First-principles data

| Formula | Space group | System | Theory | Theoretical largest spacing between adjacent energy levels near the Fermi level [eV] | Theoretical E_LUMO − E_HOMO [eV] | experiment |
|---|---|---|---|---|---|---|
| Cd5S2SeTe2 | Cm | neutral S interstitial, 30-atom cell | LAK | 0.806 | 0.806 | - |
| ordered Sn0.5Ge0.5Se2 | I-4 | substitutional In on the Sn site (In_Sn), under +1.5% of biaxial strain in the (001) plane, 1 in 5 | PBE | 1.377 | 0.000 | - |
| Zn6Te5Se | P31m | - | HSE06 | 2.039 | 2.039 | - |
| pyrochlore Mn2Y2O7 | - | - | r2SCAN+rVV10 | 1.830 | 1.830 | - |
| Sn3Cd3Cu2O8 | C2 | neutral O vacancy (V_O) (next to 1 Cu and 1 Sn), 32-atom cell | r2SCAN | 0.579 | 0.579 | - |
| BSb (boron antimonide) | F-43m | neutral interstitial Cu atom (Cu_i), 32-atom cell | PBEsol | 0.613 | 0.000 | - |
| ordered Ge1.5Si1.5N4 | P31c | substitutional Sn on the Si site (Sn_Si), 1 in 6 | PBE | 2.807 | 2.807 | - |
| TiSSe | - | Bi substituting for Se in a sheet, 1 in 12 | PBE | 0.582 | 0.000 | - |
| CaZrNb2O8 | C2 | neutral O vacancy (site 3 of 4), 24-atom cell | HSE06@PBE | 3.377 | 1.580 | - |
| Se (selenium) | P3_121 | - | PBE+D3(BJ) | 0.539 | 0.539 | band gap 1.8 eV (298 K) |
| ordered Ge0.5Si0.5O2 | P-42_1m | neutral O vacancy (V_O) (next to 2 Ge and 1 Si), 24-atom cell | PW91 | 2.705 | 2.705 | - |
| ordered Si0.25Ge0.75O2 | C2 | neutral O vacancy (V_O) (site 4 of 4), 24-atom cell | HSE06@PBE | 5.544 | 5.544 | - |